Simulation summary

single-layer WSe2 with an amorphous HfO2 overlayer, Se vacancy (charge -1; spin moment 1 μB; 1.6 Å into the monolayer WSe2 from the interface; nearest its centre are W at 2.4 Å, W at 2.4 Å and W at 2.6 Å) in a stack; PBEsol on HSE06+D3(BJ) geometries (remark: atoms' shifts narrowly missed their lab check; one small model of the interface); initial-state Se 3d BE with the defect minus that without it, for one atom 3.5 Å from the defect center: -0.52 eV; initial-state O 1s BE with the defect minus that without it, for one atom 3.5 Å from the defect center: -0.09 eV; initial-state Hf 4f BE with the defect minus that without it, for one atom 3.8 Å from the defect center: -0.11 eV; defect-induced ΔE_B(W 4f) (initial state, averaged over 3 atoms 4.1 Å from the defect center): -0.26 eV; initial-state O 1s BE with the defect minus that without it, for one atom 4.2 Å from the defect center: -0.06 eV
surface reaction NH3_ads → NH2_ads + H_ads on Rh(211) with 5.6 × 10¹⁴ cm⁻² of preadsorbed Cl, 1.07 nm² cell; RPBE//rev-vdW-DF2 (remark: the barrier may be too high, as the path starts above the reactants' lowest state; the layer rearranges into a higher form than its reference, and a lower one may exist); transition-state energy relative to the adsorbed reactant: 1.83 eV; E_a of the reverse step, with the products adsorbed apart as the reference: 1.02 eV; ΔΔE_TS (covered − clean, each vs. gas phase): 0.79 eV
bare Ir(111), band of the rock of CH2 bonded to C and Ir (mixed with the rock of CH3 bonded to C; one mode per cell) at the reacting site after the step ZnEt2 → ZnEt* + Et*, 1.0 nm² cell; r²SCAN+rVV10 (remark: such values missed their lab check in r2SCAN+rVV10; noisy force constants; the product may have lower forms); harmonic frequency: 664 cm-1; harmonic wavenumber after deuteration (H → D): 496 cm-1
diamond cubic Si, (Li(i) + Pt(Si)) complex, charge +1, C3v symmetry; PBEsol at r²SCAN's lattice (remark: the ground state's spin is unsure); mean bond length d_Li–Si from the defect Li to its 3 nearest Si atoms (64-atom host supercell, 1×1×1 k-mesh): 2.432 Å
3C-SiC [F-43m], point defect Cl(C), net spin 0 μB at charge +3 and 1 μB at charge +2; HSE (remark: such energies were too low in their lab check); E_em^vert (e⁻ capture, initial q = +3): 0.66 eV; vertical optical ionization energy, electron to the conduction band, initial charge state +2: 0.93 eV; vertical PL energy, valence band hole captured by the defect at q = +2: 1.30 eV; vertical optical ionization energy, hole to the valence band, initial charge state +3: 1.56 eV
zircon-type ZrSiO4, (v(O) + La(Zr)) complex, charge +1, atom: Si with 4 O at 1.60 to 1.75 Å, 2.5 Å from the defect; HSE06 ΔSCF on r²SCAN geometries (remark: such values missed their lab check; the frozen core may make Si's shifts 10 to 20% too large); E_B(Si 2p) − E_B(Si 2p, perfect crystal): 0.74 eV
amorphous indium zinc oxide with an atomic In:Zn ratio of 5:1, In atom (neighbours O at 2.07, 2.11, 2.12, 2.12 and 2.17 Å; nearest metal In at 3.17 Å; 1.98 Å from the defect) at an O vacancy (charge +2; the missing O was bonded to 4 In; nearest metals In at 2.0 Å, In at 2.5 Å, In at 2.9 Å, In at 3.0 Å and Zn at 3.2 Å); LAK ΔSCF on r²SCAN geometries (remark: not checked against measurements; a learned potential made the glass; includes a lasting rearrangement of the glass; without the cell's charged background, about 0.2 eV higher per unit of positive charge); indium 3d core-level binding energy minus its mean value in the film without defects: 0.06 eV
non-crystalline In–Ga–Zn oxide with [In]:[Ga]:[Zn] = 3:2:1, O atom (bonded to 2 In and 1 Ga; to 3 In and 1 Ga without the defect; 3.79 Å from the defect) at interstitial H (charge -1; as a hydroxyl; nearest metals In at 2.5 Å, In at 2.6 Å, Ga at 2.6 Å, In at 2.6 Å and In at 2.8 Å); r²SCAN (remark: not checked against measurements; a learned potential made the glass; it may ionize in a larger cell; metals trap two of the electrons, and in HSE06 such forms are almost never as stable as charge +1; without the cell's charged background, about 0.2 eV higher per unit of positive charge; with the core hole its sign may differ); initial-state O 1s core-level shift (CLS) from the mean O binding energy in the defect-free film: 0.01 eV; change in the atom's initial-state O 1s binding energy on introducing the defect: -0.26 eV